At the r²SCAN level, the N(i)–Ti(Hf) complex in monoclinic hafnium(IV) oxide (charge -1, on the O site with 3 Hf at 2.04 to 2.14 Å, atom: N with 1 O at 1.46 Å, 1 Ti at 1.98 Å and 2 Hf at 2.17 to 2.22 Å, part of the defect) shows a Bader charge of N (ground state) of -0.85 e.

At the r²SCAN level, Ca on Ga's site next to P on N's site in wurtzite GaN [P63mc] (charge +1) shows a Bader charge of N (one atom 5.7 Å from the defect's centre) of -1.60 e.

At the r²SCAN level, the Sr(Zr)–N(O) complex in monoclinic zirconium(IV) oxide (charge -1, on the O site with 3 Zr at 2.05 to 2.16 Å, atom: N with 1 O at 1.53 Å, 3 Zr at 2.08 to 2.53 Å and 1 Sr at 2.68 Å, part of the defect) shows a Bader charge of N (ground state) of -0.96 e.

According to r2SCAN on r2SCAN+rVV10 geometries, an N atom (in C6H18N3Ti; bonded to 2 C and Ti, and to Cu of the surface) of the adsorbed product of the step Ti(NMe2)4 → Ti(NMe2)3* + NMe2* on bare Cu(100) surface (adsorbate coverage of 0.99 per nm²) (remark: the product may have lower forms) has a Bader charge of N (ground state) of -1.22 e, a Bader charge of N (with the core hole, counting its charge) of -1.19 e and an adsorbate's gain of Bader electrons with the core hole (which overstates the charge transfer) of 0.69.